First-principles data

Within DD-PBE0 on HSE06 geometries, magnesium on the hafnium site adjacent to nitrogen on the oxygen site in baddeleyite-type HfO2 (charge 0, spin 1/2, on the O site with 3 Hf at a mean 2.08 Å, about C1 symmetry, nucleus: O with 3 Hf at 2.03 to 2.12 Å, 2.63 Å from the atom with the most spin) is found to have a ¹⁷O isotropic hyperfine coupling constant of -13.9 MHz, a uniaxial hyperfine constant b of the oxygen-17 nucleus (A∥ = a + 2b) of -6.38 MHz, a ¹⁷O quadrupolar coupling constant CQ of -0.67 MHz and a net unpaired spin inside the atomic Voronoi polyhedron of 0.037 electrons.